DFT results

With r2SCAN+rVV10, we obtain for the reaction MoCl5 → MoCl4* + Cl* at a full inhibitor layer of phenol (bound by phenol → C6H5O* + ½ H2; 5.6 per nm²), less one molecule per cell, on pristine TiN(100) (surface cell area 1.78 nm²) a transition-state Bader charge of the reacting Ti atom of 1.75 e, a transition-state Bader charge of the reacting N atom of -1.69 e, a transition-state Bader charge of the reacting Mo atom of 1.41 e and a transition-state Bader charge of the reacting Cl atom of -0.62 e.